Computed values

When an In atom (bonded to 5 O and 1 H; to 6 O without the defect; 1.93 Å from the defect) at interstitial H (charge -1; as H on metal; nearest metals Ga at 1.7 Å, In at 1.9 Å, Ga at 3.0 Å, Ga at 3.3 Å and In at 3.3 Å) in amorphous In-Ga oxide (In:Ga = 1:2) is calculated with LAK on r2SCAN geometries (remark: such values missed their lab check, which had only other elements; a learned potential made the glass; usually not the lowest form at this charge), the quadrupole coupling C_Q of ¹¹⁵In is -226 MHz.
We ran r2SCAN+rVV10//rev-vdW-DF2 on the O-covered (8.9 atoms/nm²), Al/Rh-terminated RhAl(110) surface with one H adatom added (1.01 nm² surface supercell) (remark: the same calculation in rev-vdW-DF2 missed its lab check on clean surfaces; the surface itself rearranges; may include a further rebuilding of the surface) and found that its formation energy (against H2(g)) is -0.41 eV and its change in adsorption energy from the clean surface (positive if weaker) is 0.20 eV.
We ran HSE06 ΔSCF on r2SCAN geometries on an O atom (of a hydroxyl; neighbours Zn at 1.97 Å (which has 4 O), Zn at 2.06 Å (4 O), Ga at 2.10 Å (5 O); H at 0.984 Å; 0.98 Å from the defect) at interstitial H (charge +1; as a hydroxyl; nearest metals Zn at 2.3 Å, Zn at 2.5 Å, Ga at 2.7 Å, Ga at 3.0 Å and In at 3.0 Å) in amorphous InGaZnO4 (cooled at 270 K/ps) (remark: a learned potential made the glass; without the cell's charged background, about 0.2 eV higher per unit of positive charge) and found that its core-level O 1s binding-energy shift (relative to its element's mean in the defect-free film) is 1.51 eV.
We ran RPBE on rescaled r2SCAN geometries on the Ga-O pair (Ga on Si's site and O off-centre on a vacant Ni site) in NiSi in Pnma (MnP type structure, 96-site supercell) (remark: not checked against measurements; may include binding to the vacancy beside O) and found that its binding energy (of the most stable configuration found, positive if they attract) is 0.212 eV.
We ran r2SCAN+rVV10 on the etch step NF3(g) → 2 F (each on 1 Ti) + NF (on 1 O), with the surface's Ti-O parted (NF3 breaking its N-F bond) on clean rutile TiO2(110) surface (surface unit cell of 1.15 nm²) (remark: not checked against measurements; sensitive to the slab's thickness) and found that its activation barrier (from the adsorbed state) is 0.56 eV, its transition-state energy (relative to the separated reactants) is 0.06 eV, its reverse barrier is 3.89 eV and its overall barrier (largest rise from any state to a later one) is 0.56 eV.
We ran r2SCAN+rVV10 on a shorted capacitor of polar (Pca21) Hf0.5Zr0.5O2 (001) between Mo(110) electrodes (8 cation planes thick, ordered alloy, bcc Mo strained to fit the film, abrupt single-domain model, polarization counted from cubic fluorite, with Zn in place of all the outermost cations and 1 O removed for each outermost cation at its top interface, at the bottom electrode) (remark: this method missed its lab check; includes any change in the interface's bonding) and found that its change in the electron barrier on polarization switching (pointing away from the electrode minus toward it) is 0.25 eV and its effective screening length is 0.022 Å.
When Ca-substituted ZnO in the layered hexagonal phase, kept flat, with Ca at 25% cation-site occupancy (wz (0001) in-plane lattice, ε∥ = 0%, 1 SQS, Zn36Ca12O48) is calculated with DFT-PBEsol (remark: not checked against measurements), the lattice constant a is 3.365 Å and the lattice constant c is 4.895 Å.
We ran DFT (r2SCAN) on diffusion of In along the coincidence interface between Cu(111) and Ti-terminated TiN(111) (4:3 lattice match, 30° rotation, strains of -2.4% and -2.4% in TiN) (remark: this method missed its lab check; an idealized interface) and found that its migration barrier of the pair of substitutional In and a vacancy on Cu sites (along [-101]) is 0.78 eV.
We ran DFT (r2SCAN) on Pd at the Ir(111)/TiN(111) coincidence interface with Ti-terminated TiN (1 solute per 1.02 nm², 16:13 surface unit cell match, twist angle 13.9°, TiN strain 0.8% and 0.8%) (remark: not checked against measurements; an idealized interface, with no sites tried inside the TiN) and found that its segregation energy from a substitutional site in bulk Ir (negative if bound) (most stable site) is -0.25 eV.
We ran r2SCAN on HSE06 geometries on Ru(In) in bixbyite In2O3 in Ia-3 (charge +1, spin 1, on the In site with 6 O at a mean 2.18 Å, about Ci symmetry, nucleus: In with 6 O at 2.12 to 2.29 Å, 3.34 Å from the atom with the most spin, mean of 2 alike) (remark: the isotropic part lacks core polarization) and found that its isotropic ¹¹⁵In hyperfine coupling a is 86.2 MHz and its axial ¹¹⁵In hyperfine coupling b (A∥ = a + 2b) is 3.16 MHz.
When an O atom (bonded to 3 In and 2 Ga; 3.36 Å from the defect) at an O vacancy (charge 0; the missing O was bonded to 2 In and 2 Ga; nearest metals Ga at 1.6 Å, Ga at 1.7 Å, In at 2.6 Å, In at 2.8 Å and Ga at 3.4 Å) in amorphous In-Ga mixed oxide with a molar In-to-Ga ratio of 2:1 is calculated with DFT (r2SCAN) (remark: not checked against measurements; a learned potential made the glass; includes a lasting rearrangement of the glass; with the core hole its sign may differ), the initial-state O 1s binding-energy shift (relative to its element's mean in the defect-free film) is 0.24 eV and the initial-state O 1s binding-energy shift (relative to the same atom without the defect) is 0.12 eV.
When NaCl-type MgO supercell (16 f.u.) with 2 Ga and 2 Li substituting for Mg (lowest-energy configuration found, zero stress, space group P4/mmm, pseudocubic axes with a ≤ b ≤ c) is calculated with DFT-PBEsol (remark: the same calculation in PBEsol on the r2SCAN+rVV10 structure missed its lab check), the optical permittivity along a is 3.38, the optical permittivity along b is 3.35 and the optical permittivity along c is 3.35.
We ran r2SCAN+rVV10//rev-vdW-DF2 on adsorbed SiH4 → adsorbed SiH3 + adsorbed H on Rh(111) bearing 2.5 Me-amd ligands per nm² (1.57 nm² cell, Me-amd: N,N'-dimethylacetamidinate) (remark: not checked against measurements; it may split as it lands; a bond is so stretched that an adsorbate may be little more than its pieces; the slab's lower magnetic state isn't used) and found that its reaction energy (each species adsorbed separately) is -3.16 eV.
When the decomposition of adsorbed Mo(NH2)I4 to adsorbed MoI4 and NH2 over the Mo/N-terminated (001) surface of β-Mo2N is calculated with rev-vdW-DF2 (remark: this method missed its lab check; close to its periodic image, so may depend on the cell's size; only an estimate, as no saddle converged; a reactant or product has no intact minimum; further bonds break past the saddle), the activation barrier from the adsorbed reactant is 0.72 eV.
We ran optB88-vdW//rev-vdW-DF2 on Si2Cl6 adsorbed on Si-terminated TaSi2(10-12) precovered with 6.5 Br per nm² (1.53 nm² cell) (remark: the same calculation in rev-vdW-DF2 missed its lab check on clean surfaces) and found that its adsorption energy (negative if bound) is -0.64 eV and its change in adsorption energy from the clean surface (positive if weaker) is 0.03 eV.
When tetragonal (P42/nmc) Hf0.5Zr0.5O2 with Sc on 12.5% of the cation sites and Mo on 6.25% of the cation sites (stress-free, one quasi-random Hf13Zr13Sc4Mo2O64 cell) is calculated with r2SCAN+rVV10, the density is 7.660 g/cm³ and the effective polar phonon frequency is 221 cm-1.